We ran r²SCAN on tetragonal titanium palladium telluride (Ti3Pd2Te) [I4/mmm] and found that its shear modulus is 25 GPa and its Young's modulus is 63 GPa.